{"formula": "Yb3Al2O5F2", "sg": "I4/mmm", "xc": "r2SCAN", "atomic volume [Å^3/atom]": 11.3}
{"formula": "Cs3NiO6", "sg": "P-1", "xc": "r²SCAN+U", "largest atomic magnetic moment [Bohr magnetons]": 0.79, "saturation magnetisation μ_0M_s [T]": 0.00, "magnetic energy difference ΔE = E_other − E_FM (lowest-energy other order) [meV per magnetic atom]": -4}